Simulation summary

r2SCAN meta-GGA gives La$_4$Mg$_3$Fe (P4/mmm) a nearest-neighbour La–Fe distance of 3.21 Å and a nearest-neighbour La–Mg distance of 3.43 Å.
r²SCAN+rVV10 predicts that NaPb$_2$GaBr$_6$ (R3) has a nearest-neighbour Na–Br distance of 2.91 Å, a nearest-neighbour Pb–Br distance of 3.00 Å and a nearest-neighbour Ga–Br distance of 3.03 Å.
r2SCAN meta-GGA gives ErCu(TeO3)2Cl (P2_1/c, no. 14) a nearest-neighbour Te–O distance of 1.87 Å, a nearest-neighbour Cu–O distance of 1.90 Å, a nearest-neighbour Er–O distance of 2.28 Å and a nearest-neighbour Cu–Cl distance of 2.75 Å.
r2SCAN meta-GGA gives NiSiAsO (P4/nmm) a nearest-neighbour Si–O distance of 1.96 Å and a nearest-neighbour Ni–As distance of 2.34 Å.
r2SCAN meta-GGA gives La$_2$Ni$_4$AlP$_3$ (P-4m2) a nearest-neighbour Ni–P distance of 2.35 Å, a nearest-neighbour Ni–Al distance of 2.37 Å and a nearest-neighbour La–P distance of 3.06 Å.
r²SCAN+U+rVV10 predicts that FeIBr (P-1) has a nearest-neighbour Fe–Br distance of 2.48 Å and a nearest-neighbour Fe–I distance of 2.66 Å.
r2SCAN meta-GGA predicts that Lu$_3$Mn$_3$Ga$_2$Si (P-62m) has a nearest-neighbour Mn–Si distance of 2.59 Å, a nearest-neighbour Mn–Ga distance of 2.73 Å and a nearest-neighbour Lu–Si distance of 2.89 Å.
r2SCAN meta-GGA predicts that Mg$_2$Pd$_6$B (P4/mmm) has a nearest-neighbour Pd–B distance of 2.02 Å, a shortest Pd–Pd bond length of 2.75 Å and a nearest-neighbour Mg–Pd distance of 2.77 Å.
r2SCAN meta-GGA gives ScZrB4 (Immm) a shortest B–B bond length of 1.82 Å, a nearest-neighbour Sc–B distance of 2.53 Å and a nearest-neighbour Zr–B distance of 2.54 Å.
r2SCAN meta-GGA gives LiZrPt (Cmcm) a shortest Li–Li bond length of 2.57 Å, a nearest-neighbour Li–Pt distance of 2.72 Å and a nearest-neighbour Zr–Pt distance of 2.75 Å.
r²SCAN+rVV10 gives Cs$_3$KCu$_2$P$_2$ (Pm) a nearest-neighbour Cu–P distance of 2.22 Å, a nearest-neighbour K–P distance of 3.45 Å, a nearest-neighbour Cs–P distance of 3.52 Å and a nearest-neighbour Cs–Cu distance of 3.53 Å.
r2SCAN meta-GGA predicts that Fr$_2$YbF$_6$ (P-62m) has a nearest-neighbour Yb–F distance of 2.16 Å and a nearest-neighbour Fr–F distance of 3.02 Å.
r2SCAN meta-GGA predicts that YAg2Zn4 (I4/mmm) has a shortest Zn–Zn bond length of 2.52 Å, a shortest Ag–Ag bond length of 2.68 Å and a nearest-neighbour Y–Zn distance of 2.95 Å.
r2SCAN meta-GGA gives Rb$_3$SmV$_2$O$_8$ (P-3m1) a nearest-neighbour V–O distance of 1.65 Å, a nearest-neighbour Sm–O distance of 2.32 Å and a nearest-neighbour Rb–O distance of 2.72 Å.
r2SCAN meta-GGA predicts that LaZr2Rh2 (I4/mmm) has a shortest Rh–Rh bond length of 2.66 Å, a nearest-neighbour Zr–Rh distance of 2.67 Å and a nearest-neighbour La–Rh distance of 3.49 Å.
r2SCAN meta-GGA gives KFeCrS$_3$ (P2$_1$/m) a nearest-neighbour Fe–S distance of 2.24 Å, a nearest-neighbour Cr–S distance of 2.38 Å and a nearest-neighbour K–S distance of 3.14 Å.
r2SCAN meta-GGA predicts that Ni$_2$RuZnN (P4/mmm) has a nearest-neighbour Ni–N distance of 1.89 Å, a nearest-neighbour Ru–N distance of 1.96 Å and a nearest-neighbour Ru–Zn distance of 2.67 Å.
r2SCAN meta-GGA gives Mg$_4$TiTa$_3$N$_8$ (R-3m) a nearest-neighbour Ta–N distance of 2.14 Å, a nearest-neighbour Ti–N distance of 2.14 Å and a nearest-neighbour Mg–N distance of 2.19 Å.
r²SCAN+rVV10 gives SrCa$_2$PbBr$_8$ (P2/m) a nearest-neighbour Ca–Br distance of 2.88 Å, a nearest-neighbour Pb–Br distance of 3.00 Å and a nearest-neighbour Sr–Br distance of 3.01 Å.
r²SCAN+rVV10 gives C$_9$H$_{13}$Cl$_2$CoNS$_2$ (P-1) a nearest-neighbour H–C distance of 1.08 Å, a nearest-neighbour N–C distance of 1.34 Å, a nearest-neighbour C–S distance of 1.80 Å, a nearest-neighbour N–Co distance of 2.11 Å and a nearest-neighbour Co–Cl distance of 2.36 Å.
r2SCAN meta-GGA predicts that RhPdCuIn (F-43m) has a nearest-neighbour Pd–Cu distance of 2.68 Å, a nearest-neighbour Rh–Cu distance of 2.68 Å and a nearest-neighbour Rh–In distance of 2.68 Å.
r2SCAN meta-GGA gives Sr$_2$IrCuAl$_4$ (Amm2) a nearest-neighbour Cu–Al distance of 2.51 Å, a nearest-neighbour Ir–Al distance of 2.53 Å, a nearest-neighbour Sr–Ir distance of 3.09 Å and a nearest-neighbour Sr–Cu distance of 3.12 Å.
r2SCAN meta-GGA predicts that Pr3Tl5 (Cmcm) has a shortest Tl–Tl bond length of 3.13 Å and a nearest-neighbour Pr–Tl distance of 3.20 Å.
r²SCAN+rVV10 predicts that KHg$_2$RhBr$_8$ (P-1) has a nearest-neighbour Rh–Br distance of 2.47 Å, a nearest-neighbour Hg–Br distance of 2.61 Å and a nearest-neighbour K–Br distance of 3.18 Å.
r2SCAN meta-GGA predicts that Hf$_2$NbGa$_2$ (P4/mbm) has a shortest Ga–Ga bond length of 2.50 Å, a nearest-neighbour Hf–Ga distance of 2.69 Å and a nearest-neighbour Nb–Ga distance of 2.80 Å.
r2SCAN meta-GGA predicts that Zr$_6$RuN$_4$ (Cmcm) has a nearest-neighbour Zr–N distance of 2.24 Å and a nearest-neighbour Zr–Ru distance of 2.60 Å.
r2SCAN meta-GGA gives Ca2AuGa3Al4 (P-4m2) a nearest-neighbour Ga–Al distance of 2.50 Å, a nearest-neighbour Au–Al distance of 2.58 Å and a nearest-neighbour Ca–Al distance of 3.24 Å.
r²SCAN+U+rVV10 gives Na2HgMnI6 (R3) a nearest-neighbour Mn–I distance of 2.92 Å, a nearest-neighbour Hg–I distance of 3.01 Å and a nearest-neighbour Na–I distance of 3.12 Å.
r2SCAN meta-GGA gives Hf4Ni2AsP (Pm) a nearest-neighbour Ni–P distance of 2.30 Å, a nearest-neighbour Ni–As distance of 2.38 Å, a nearest-neighbour Hf–Ni distance of 2.63 Å and a nearest-neighbour Hf–P distance of 2.68 Å.
r²SCAN+U predicts that V$_4$O$_5$F$_7$ (P1) has a nearest-neighbour V–O distance of 1.61 Å and a nearest-neighbour V–F distance of 1.88 Å.
r2SCAN meta-GGA predicts that Mg$_3$Co$_2$P$_2$ (Cmcm) has a nearest-neighbour Co–P distance of 2.19 Å and a nearest-neighbour Mg–P distance of 2.62 Å.
r²SCAN+U predicts that AgCr$_2$O$_6$ (P-1) has a nearest-neighbour Cr–O distance of 1.60 Å and a nearest-neighbour Ag–O distance of 2.27 Å.